A neutral Si vacancy (next to 3 C) in Si7C4Ge3 [R3] (42-atom cell) was studied in DFT (r2SCAN), where its calculated width of the largest electronic gap close to E<sub>F</sub> equals 0.482 eV and its calculated HOMO-LUMO energy gap ΔE<sub>HL</sub> equals 0.482 eV.

The point defect Sb<sub>Zn</sub> (site 3 of 4) in Cd<sub>3</sub>Zn<sub>4</sub>SSe<sub>6</sub> [#8] (1-in-12 replacement) was studied in DFT (r2SCAN) (remark: doubtful: a missing or small moment may come from starting with too little spin, or none), where its calculated width of the largest electronic gap close to E<sub>F</sub> equals 1.081 eV and its calculated HOMO-LUMO energy gap ΔE<sub>HL</sub> equals 0.000 eV.

Within r²SCAN+D4, Cd<sub>5</sub>Zn<sub>2</sub>Se<sub>3</sub>Te<sub>4</sub> [#160] is found to have a calculated width of the largest electronic gap close to E<sub>F</sub> of 0.666 eV and a calculated HOMO-LUMO energy gap ΔE<sub>HL</sub> of 0.666 eV.

3R-copper(I) aluminate was studied in MN12-SX, where its calculated width of the largest electronic gap close to E<sub>F</sub> equals 3.699 eV and its calculated HOMO-LUMO energy gap ΔE<sub>HL</sub> equals 3.699 eV.

Sr substituting for K in KBa2O6I [R-3] (1 in 4) was studied in hybrid DFT (HSE06), where its calculated width of the largest electronic gap close to E<sub>F</sub> equals 4.260 eV and its calculated HOMO-LUMO energy gap ΔE<sub>HL</sub> equals 0.000 eV.

The point defect Ag<sub>W</sub> in tetragonal barium tungsten oxide (1-in-8 replacement) was studied in r²SCANh, where its calculated width of the largest electronic gap close to E<sub>F</sub> equals 1.881 eV, its calculated HOMO-LUMO energy gap ΔE<sub>HL</sub> equals 1.243 eV, its total spin magnetic moment of the cell equals 3 μ_B and its max. atomic spin moment m<sub>s</sub> equals 0.638 μ_B.

The point defect Li<sub>i</sub><sup>0</sup> in Rb<sub>2</sub>H<sub>2</sub>SeO<sub>2</sub>Cl<sub>4</sub> [#36] (44-atom host supercell) was studied in hybrid DFT (HSE06) (remark: doubtful), where its calculated width of the largest electronic gap close to E<sub>F</sub> equals 2.129 eV.

Within DFT (r2SCAN), the point defect V<sub>P</sub><sup>0</sup> (site 4 of 5) in In<sub>3</sub>Al<sub>3</sub>P<sub>5</sub>Sb [#8] (36-atom host supercell) is found to have a calculated width of the largest electronic gap close to E<sub>F</sub> of 0.453 eV and a calculated HOMO-LUMO energy gap ΔE<sub>HL</sub> of 0.000 eV.

Measurements on WO3 (P21/c) find a band gap of 2.6 eV (n-type). V substituting for W in WO3 [Pbcm] (1 in 8) was studied in DFT-PBEsol (remark: doubtful: the moment doesn't fit the electron count, so bands are partly filled on this k-mesh), where its calculated width of the largest electronic gap close to E<sub>F</sub> equals 1.109 eV and its calculated HOMO-LUMO energy gap ΔE<sub>HL</sub> equals 0.000 eV.

Bi substituting for V in TaVO5 [Pnma] (1 in 4) was studied in TPSSh, where its calculated width of the largest electronic gap close to E<sub>F</sub> equals 2.735 eV and its calculated HOMO-LUMO energy gap ΔE<sub>HL</sub> equals 2.735 eV.

Within hybrid DFT (HSE06), BaYF<sub>5</sub> [#15] is found to have a calculated width of the largest electronic gap close to E<sub>F</sub> of 9.692 eV and a calculated HOMO-LUMO energy gap ΔE<sub>HL</sub> of 9.692 eV.

Within HSE12, the point defect V<sub>Sc</sub><sup>0</sup> in Sc<sub>6</sub>IrO<sub>12</sub> [#148] (38-atom host supercell) is found to have a calculated width of the largest electronic gap close to E<sub>F</sub> of 1.715 eV, a calculated HOMO-LUMO energy gap ΔE<sub>HL</sub> of 1.715 eV, a total spin magnetic moment of the cell of 3 μ_B and a max. atomic spin moment m<sub>s</sub> of 1.084 μ_B.

pyrochlore gadolinium hafnate was studied in RS-DDH, where its calculated width of the largest electronic gap close to E<sub>F</sub> equals 5.277 eV, its calculated HOMO-LUMO energy gap ΔE<sub>HL</sub> equals 5.277 eV and its max. atomic spin moment m<sub>s</sub> equals 6.927 μ_B.

When SnS (Pnma) is measured, the band gap is 1.1 eV (orthorhombic, approximate). Within TPSSh, orthorhombic tin(II) sulfide [#62] is found to have a calculated width of the largest electronic gap close to E<sub>F</sub> of 1.400 eV and a calculated HOMO-LUMO energy gap ΔE<sub>HL</sub> of 1.400 eV.

Within DFT-PBEsol, YSc<sub>3</sub>In<sub>2</sub>N<sub>6</sub> [#164] is found to have a calculated width of the largest electronic gap close to E<sub>F</sub> of 0.867 eV and a calculated HOMO-LUMO energy gap ΔE<sub>HL</sub> of 0.867 eV.

Mg<sub>2</sub>Cd<sub>2</sub>S<sub>3</sub>Te [#156] was studied in hybrid DFT (HSE06), where its calculated width of the largest electronic gap close to E<sub>F</sub> equals 1.054 eV and its calculated HOMO-LUMO energy gap ΔE<sub>HL</sub> equals 1.054 eV.